At the optB88-vdW level, rhombohedral Al1 Ru4 Ta3 [No. 166] (remark: doubtful: it includes the strain energy of another functional's geometry) shows a formation energy per atom of -0.49 eV per atom. According to r²SCAN+SOC, orthorhombic Hf3 Mo2 Pd1 [No. 65] (remark: doubtful: it includes the strain energy of another functional's geometry) has a formation energy per atom of -0.28 eV per atom. At the GGA-PBEsol level, rhombohedral Ag3 Cu1 [No. 166] shows a formation energy per atom of 0.06 eV per atom. According to MS2, La3PdPtGe4 [Cm] (remark: doubtful: it includes the strain energy of another functional's geometry) has a formation energy per atom of -1.00 eV per atom.